First-principles data

Q: What does PBE give for Mg12NiGeSi4 (P-62m)?
A: The magnetic moment per atom is 0.00 μB/atom.